First-principles data

* 4H-SiC (P63mc), Cl-F pair (Cl(C)–F(i)), 4H polytype, charge +1, spin 1/2, on the hexagonal site of C, about C1 symmetry, nucleus: Si with 4 C at 1.87 to 1.91 Å, 3.13 Å from the atom with the most spin: HSE06 hybrid DFT Voronoi spin population of the atom 0.018 electrons, s contribution to the site's PAW-sphere spin magnetisation 0.003 electrons, p-orbital spin population in the atom's PAW sphere 0.005 electrons, d-orbital spin population in the atom's PAW sphere 0.001 electrons
* Si, In-S pair (In(Si)–S(Si)), charge 0, spin 1/2, about C3v symmetry, nucleus: Si with 4 Si at 2.35 to 2.36 Å, 3.86 Å from the atom with the most spin, mean of 3 alike: PBEsol on HSE06 geometries (remark: probably depends on the cell's size; the isotropic part lacks core polarization) isotropic hyperfine constant a(²⁹Si) -10.7 MHz, ²⁹Si anisotropic hyperfine parameter b (with A∥ = a + 2b) -0.58 MHz
* monoclinic HfO2 (P21/c), N on O's site next to N on O's site, on the O site with 4 Hf neighbours at a mean 2.20 Å and the O site with 4 Hf neighbours at a mean 2.20 Å, net spin 0 μB at charge 0 and 1 μB at charge -1, in a metastable form at charge 0: HISS (remark: one charge is never the lowest (negative U); a lower electronic state was found; the host also self-traps holes; such values missed their lab check) vertical emission energy for recombination of a valence band hole with the defect in charge state -1 0.72 eV
* bare (111)-oriented copper surface, C atom (bonded to 3 H and N; one of 6 alike) of intact adsorbed HfCp(NMe2)3, 0.67 nm⁻² coverage: PBEsol ΔSCF on r2SCAN+rVV10 geometries (remark: not checked against measurements) C 1s CLS (ref.: C bonded to 3 H and N in HfCp(NMe2)3 gas, WF of adsorbate-free surface added) -0.30 eV
* a 4-atom Ti cluster on β-Si3N4(10-10) with 4.5 NH2 and 4.5 NH per nm², lowest flat-lying form: r2SCAN+rVV10 (remark: may include a change of the surface itself; the flat form isn't level) minimum intra-cluster Ti-Ti bond length 2.44 Å, shortest adsorbate–N(surface) distance 2.17 Å, total Bader charge of the cluster 1.65 e, total Hirshfeld spin moment of the cluster 1.7 μ_B, adhesion energy relative to the free cluster frozen in its supported geometry (positive = bound) 4.78 eV
* SiO2 (α-cristobalite) (101) having 4.9 F per nm², with HF added at 0.6 per nm², recoil ejection of H from the surface, one trajectory with 6.58 eV imparted along the outward normal to the topmost atom, H, held to the surface by 1 H-O bond, 1.63 nm² surface cell at 0 K: r2SCAN molecular dynamics normal translational energy En of H at time 1.6 fs 4.62 eV, normal translational energy En of H at time 3.65 fs 2.01 eV, normal translational energy En of H at time 6.97 fs 0.80 eV, normal translational energy En of H at time 11.71 fs 0.40 eV, normal translational energy En of H at time 17.71 fs 0.29 eV
* Os (P63/mmc), vacancy-assisted Sn migration, on the Os sublattice, in a pair with one Os vacancy: RPBE on r2SCAN geometries (remark: the same calculation in r2SCAN missed its lab check on differences between solutes) intrinsic diffusion activation energy (equilibrium vacancies) 5.42 eV, extrinsic diffusion activation energy (fixed vacancy concentration) 2.35 eV
* iridium silicide IrSi (Pnma), substitutional Rh impurity at the Si site (Rh(Si)): RPBE on r2SCAN geometries (remark: not checked against measurements) Rh impurity formation energy, referenced to bulk Rh and bulk Si 2.96 eV
* HfAu3 intermetallic (Pmmn), with lattice parameters ordered a < b: RPBE + Boltzmann transport (remark: the same calculation in r2SCAN missed its lab check) a-axis phonon-limited resistivity at 373 K 31.1 micro-ohm cm, b-axis phonon-limited resistivity at 373 K 20.0 micro-ohm cm, ρph along the c axis at 373 K 45.9 micro-ohm cm, direction-averaged phonon-limited resistivity at 373 K 28.9 micro-ohm cm
* a Si dangling bond (backed by two O and one Si) with added S near the interface of SiO2 on Si0.75Ge0.25(110) strained to Si, 1.4 Å into the amorphous SiO2 from interface 1: HSE06 hybrid DFT (remark: one site in one model; shallow levels aren't counted; a lower structure may be missing; the passivant also bonds to other atoms) stable charge from the valence band maximum to the conduction band minimum of Si0.75Ge0.25 -1 e
* Al-substituted Zn0.67Mg0.33O in the zinc blende structure, 12.5% of cation sites, charge-balanced by empty cation sites (6.25% of cation sites), relaxed lattice parameters and positions (zero stress), one Zn23Mg16Al6O48 SQS, no configurational averaging: r2SCAN meta-GGA (remark: not checked against measurements) a lattice parameter 4.524 Å
* Ga_Si near the a-SiO2/a-InGaZnO4 interface, 5.7 Å deep in the a-SiO2 layer measured from interface 1, bonded to 4 O: HSE06 hybrid DFT (remark: one site in one model; involves a charge at which the stack's own anions bond to each other; this method missed its lab check; includes rebonding) ΔQ (+1/0) 7.0 amu^½ Å
* cluster of 5 magnesium atoms on the otherwise adsorbate-free (110) face of rutile TiO2, non-reacted adsorption configuration: r2SCAN+rVV10 (remark: this method missed its lab check; a larger cell may hold a lower, longer shape; depends on the slab's thickness) energy change on going from the flat-lying to the heaped or upright form -0.08 eV
* interstitial H near the Al2O3/Ge(001) interface, 2.2 Å into the amorphous Al2O3 from interface 2, the lower (001) face of Ge against Al2O3, bonded to 1 O at charge +1, bonded to 1 O at charge -1: r2SCAN meta-GGA (remark: one site in one model; one charge is only metastable; the H stays a proton, with its electrons on the stack's own atoms; the same calculation in HSE06 missed its lab check) thermodynamic transition level ε(+1/0) relative to the Ge valence band maximum 0.83 eV, thermodynamic transition level ε(+1/-1) relative to the Ge valence band maximum 0.41 eV, thermodynamic transition level ε(0/-1) relative to the Ge valence band maximum -0.01 eV
* the reaction Si2Cl6* → 2 SiCl3* on Si-terminated C54-TiSi2(111) precovered with 3.7 N(CH3)2 per nm², 1.36 nm² cell: RPBE//rev-vdW-DF2 (remark: only an estimate, as no saddle converged) TS energy vs. gas-phase reactant 2.67 eV
* amorphous phase of GeSe2, one N2 molecule, bottleneck geometry for a single cell: centre to nearest atom of the empty glass 2.51 Å, shortest guest–glass separation N···Se 3.03 Å: PBE0-D3(BJ) on r2SCAN+rVV10 geometries (remark: not checked against measurements; a learned potential made the glass; the top is approximate, as no saddle converged) percolation barrier for permeation through the glass, measured from the free gas 0.49 eV, energy barrier for diffusion along the easiest path through the glass (highest point minus lowest-energy site) 0.73 eV